{"formula": "K2CoSe2", "sg": "Ibam", "xc": "r²SCAN+rVV10", "tensile modulus [GPa]": 30}
{"formula": "CsNa3Th2F12", "sg": "R3", "xc": "r²SCAN", "tensile modulus [GPa]": 25}
{"formula": "Ti2VB6", "sg": "P6/mmm", "xc": "r²SCAN", "tensile modulus [GPa]": 592}
{"formula": "NbSiSb", "sg": "P4/nmm", "xc": "r²SCAN", "tensile modulus [GPa]": 256}